DFT results

F-covered monoclinic ZrO2(-111), 18.0 F atoms/nm², reaction Zr(OCH3)* + 3 F* → Zr vacancy + ZrF3(OCH3)(g) at a top Zr atom (originally bonded to 6 F; already out on the surface, 6.4 Å from its lattice site), in a rebuilt form of the surface, 1.33 nm² cell by HSE06-D3(BJ)//r2SCAN+rVV10 (remark: not checked against measurements; includes a rearrangement of the surface; the surface has many rebuilt forms, and lower ones may exist; the surface is metastable, as it has a lower form) => etch product desorption energy 2.49 eV
α-AlF3 (11-20) surface, reaction Al(C2H5)* + 2 F* → Al vacancy + AlF2(C2H5)(g) at a top Al atom (originally bonded to 5 F), 1.39 nm² cell by rev-vdW-DF2//r2SCAN+rVV10 (remark: not checked against measurements) => etch product desorption energy 3.51 eV